Calculations on Ti2PdPtZn2In2 (No. 115) with MS-PBEl yield a ΔE_f of -0.44 eV/atom.
With DFT-LDA, we obtain for K2NaBi (No. 216) a ΔE_f of -0.49 eV/atom.
Calculations on TiMnPt2 (I4/mmm) with RPA@PBEsol (remark: doubtful: it includes the strain energy of another functional's geometry) yield a ΔE_f of -0.81 eV/atom.
With HSE, we obtain for VHfCN (No. 119) a ΔE_f of -1.00 eV/atom.
With r²SCAN, we obtain for RbNbTe2 (P-6m2) a ΔE_f of -0.75 eV/atom.
Calculations on ZrVNiSi3 (No. 38) with MS-B86bl yield a ΔE_f of -0.45 eV/atom.
Calculations on rock-salt InP with DFT-LDA yield a ΔE_f of -0.05 eV/atom. In the lab, InP (F-43m) shows a formation enthalpy of -88.7 kJ/mol (298 K).
Calculations on Lu3Pd6Ag2Au (No. 12) with GGA-PBEsol yield a ΔE_f of -0.79 eV/atom.
Calculations on Rb4BiAsSb4 (No. 42) with r²SCAN yield a ΔE_f of -0.46 eV/atom.
With PET-OMat-S (machine-learned potential), we obtain for Cs2TiCl6 (No. 164) a ΔE_f of -2.02 eV/atom. As measured, Cs2TiCl6 (Fm-3m) has a formation enthalpy of -1797 kJ/mol.
Calculations on ScSb3SeTe5 (No. 6) with PET-OMat-S+D3(BJ) (machine-learned potential) yield a ΔE_f of -0.44 eV/atom.
With MACE-MPA-0 (machine-learned potential), we obtain for Y3LuGaB3 (No. 8) a ΔE_f of -0.26 eV/atom.
With r²SCAN, we obtain for YIrH6 (No. 166) a ΔE_f of -0.53 eV/atom.
Calculations on ordered Ge0.75Si0.25 (No. 156) with PET-OMAD-S (machine-learned potential) yield a ΔE_f of 0.01 eV/atom.
With r2SCAN+D3(BJ)-ATM, we obtain for K3ScBr6 (No. 12) (remark: doubtful: it includes the strain energy of another functional's geometry) a ΔE_f of -2.15 eV/atom.
With r²SCAN, we obtain for Zr4Au3In (No. 123) a ΔE_f of -0.50 eV/atom.
With AM05, we obtain for ordered Ni5Sn0.5Si0.5 (No. 12) (remark: doubtful: it includes the strain energy of another functional's geometry) a ΔE_f of -0.22 eV/atom.
With HSE, we obtain for NaAgCdGeO4 (No. 82) a ΔE_f of -1.28 eV/atom.
With GGA-PBEsol, we obtain for HgCd5S2Te4 (P3m1) a ΔE_f of -0.37 eV/atom.
Calculations on Pt3SiGe (No. 63) with LAK (remark: doubtful: it includes the strain energy of another functional's geometry) yield a ΔE_f of -0.51 eV/atom.
Calculations on Zn3PtSn8 (Pm-3m) with r2SCAN+SOC yield a ΔE_f of 0.04 eV/atom.
With HSE, we obtain for PdTl2Cl6 (No. 225) a ΔE_f of -0.80 eV/atom.
With GGA-PBEsol, we obtain for Li2CaTiO4 (No. 121) a ΔE_f of -2.79 eV/atom.
Calculations on NaBiSeTe (R3m) with r²SCAN yield a ΔE_f of -0.75 eV/atom.
Calculations on Cu2CoBr4 (No. 121) with GGA-PBEsol yield a ΔE_f of -0.37 eV/atom.
Calculations on Mn2GeS4 (No. 121) with r²SCAN (remark: doubtful: it relaxed to a cell whose proportions differ from the given one's by over 8%) yield a ΔE_f of -0.84 eV/atom.
Calculations on Ca3ZnAl3Ge2 (P-62m) with r²SCAN yield a ΔE_f of -0.51 eV/atom.
Calculations on BaSr2Zn (No. 123) with r²SCAN yield a ΔE_f of -0.07 eV/atom.
Calculations on InAl2AsP2 (P3m1) with RPA@r2SCAN yield a ΔE_f of -0.59 eV/atom.
Calculations on CaPb3F8 (No. 221) with r²SCAN yield a ΔE_f of -2.99 eV/atom.
With MACE-MPA-0 (machine-learned potential), we obtain for KZnHgGaSe4 (No. 82) a ΔE_f of -0.58 eV/atom.
With r²SCAN, we obtain for Cu2PS4 (I-42m) a ΔE_f of -0.35 eV/atom.